- YLuO₃ (P3m1): LAK hole mass (harmonic mean over directions) 0.958 m_e
- PbSi₂N₄ (P2₁/m): RPBE (remark: doubtful) hole mass (harmonic mean over directions) 1.629 m_e